Computed values

crystal & symmetry & system & functional & remark & result \\
\hline
FeB-type HfSi & Pnma & r2SCAN structure, axes b < c < a & DFT-PBEsol & - & ballistic conductance per unit area across the (001) plane 0.231 ×10¹⁵ S/m²; ballistic conductance per unit area across the (100) plane 0.242 ×10¹⁵ S/m²; ballistic conductance per unit area across the (010) plane 0.256 ×10¹⁵ S/m²; ballistic conductance per unit area across the (110) plane 0.249 ×10¹⁵ S/m²; ballistic conductance per unit area across the (101) plane 0.241 ×10¹⁵ S/m²; ballistic conductance per unit area across the (011) plane 0.252 ×10¹⁵ S/m² \\
B2 ScRu & - & - & r²SCAN + SOC & not checked against measurements & ballistic conductance per unit area across the (001) plane 1.03 ×10¹⁵ S/m²; ballistic conductance per unit area across the (110) plane 1.15 ×10¹⁵ S/m²; ballistic conductance per unit area across the (111) plane 1.20 ×10¹⁵ S/m²; orientation-averaged ballistic conductance per unit area 1.13 ×10¹⁵ S/m² \\
Pd5Cu5B2 & F-43m & r2SCAN structure & r²SCAN + SOC & - & ballistic conductance per unit area across the (001) plane 0.315 ×10¹⁵ S/m²; ballistic conductance per unit area across the (110) plane 0.334 ×10¹⁵ S/m²; ballistic conductance per unit area across the (111) plane 0.336 ×10¹⁵ S/m² \\
C54 TiSi$_2$ & - & with a the shortest axis and c the longest & DFT (r2SCAN) & not checked against measurements & ballistic conductance per unit area across the (001) plane 0.537 ×10¹⁵ S/m²; ballistic conductance per unit area across the (100) plane 0.674 ×10¹⁵ S/m²; ballistic conductance per unit area across the (010) plane 0.593 ×10¹⁵ S/m²; ballistic conductance per unit area across the (110) plane 0.657 ×10¹⁵ S/m²; ballistic conductance per unit area across the (101) plane 0.646 ×10¹⁵ S/m²; ballistic conductance per unit area across the (011) plane 0.614 ×10¹⁵ S/m² \\